DFT results

[r²SCAN+rVV10] clean GaP(110), neutral Al atom on Ga's site, 1.25 nm² cell: Bader charge of the Al atom (in the top atomic layer) = 2.10 e, Bader charge of the Al atom (in the second atomic layer) = 2.19 e, Bader charge of the Al atom (in the third atomic layer) = 2.21 e, Bader charge of the Al atom (in the fourth atomic layer) = 2.21 e, Bader charge of the Al atom (in the sixth atomic layer) = 2.21 e
[r²SCAN+rVV10] fluorinated α-Al2O3(0001) with 15.3 F/nm², top Al atom (originally bonded to 3 O and 3 F) carrying 3 acnac (the surface has 3 F fewer; acnac = 4-iminopent-2-en-2-olate), surface unit cell of 1.37 nm² (remark: a state may be metastable): Bader charge of the Al atom = 2.59 e, total Bader charge of the ligands = -2.47 e, outward displacement of the Al atom = 4.66 Å, number of the Al atom's remaining bonds to the surface = 0